compound	symmetry	theory	remark	electron effective mass m* [m₀]
CdBeZn₂O₄	I4̄2m, no. 121	r²SCAN	-	0.25
ordered ZnS₀.₄Te₀.₆	Imm2, no. 44	MS1	-	0.12
Cs₃Au₂Br	Immm, no. 71	r²SCAN	-	0.52
HfZrPtS₆	Cm, no. 8	optB88-vdW	doubtful	1.73
Ga₇P₂As₄Sb	R3m, no. 160	r²SCAN	doubtful: the gap is so narrow that the bands may be inverted	0.09
potassium tellurate	I4/mmm, no. 139	r²SCAN	-	0.65
ordered CuIn₀.₅Al₀.₅SSe	P1, no. 1	HISS	-	0.20
ScGaAlN₃	Imm2, no. 44	DFT-LDA	-	0.49
Rb2SeO2F4	I4/mmm	GGA-PBEsol	-	1.05
CdZn4SeTe4	R3m	GGA-PBEsol	-	0.08
Y₂SnTe₄	C2/m, no. 12	GGA-PBEsol	-	0.26
CaPdO3	R-3	HSE	-	3.88
BaSn₂S₃	I4/mmm, no. 139	mTASK	-	0.20
FrCsBr₂Cl₂	P1̄, no. 2	HSE	-	1.21
Li₂CdI₄	P4̄2m, no. 111	TASK	-	0.43
ordered Mg₀.₈Zn₀.₂S	R3̄m, no. 166	GGA-PBEsol	-	0.35
Be₄S₃O	Amm2, no. 38	r2SCAN+rVV10	-	0.54
NaAlSe₂	P3̄m1, no. 164	BEEF-vdW	-	0.42
SnGe3RuP4	P1	LAK	-	0.26
CdAl₄P₄Se	R3m, no. 160	r2SCAN+D3(BJ)-ATM	-	0.35
K₃TaSeTe₃	R3m, no. 160	r²SCAN	-	1.00
NbRhSi	F-43m	LMBJ	-	0.18
ordered KAgCdSe₀.₅S₁.₅	P1, no. 1	GGA-PBEsol	-	0.42
W₃Te₅O	Cm, no. 8	rVV10	doubtful	0.74
ordered Sr₀.₅Ca₀.₅O₂	C2, no. 5	WC	-	1.18
PbMg₂ZnSe₄	Pm, no. 6	GGA-PBEsol	-	0.29
Mg5CdS2Se4	P1	r²SCAN	-	0.23
Na2LaBiSe4	P2/m	GGA-PBEsol	doubtful	0.25
Cd₃SbBr₂Cl	Pm, no. 6	TASK	-	0.25
K2PtF6	Fm-3m	GGA-PBEsol	-	1.82
ordered Mg₀.₈Hg₀.₂S₀.₂Te₀.₈	R3m, no. 160	HSE	-	0.15
CaMg₂Te₃	Cmcm, no. 63	r²SCAN	-	0.55